Simulation summary

At the SevenNet-0 (machine-learned potential) level, an AlNiSc₂(110) slab [#123] (film thickness 6.8 Å) shows a surface energy of 1.26 J/m2.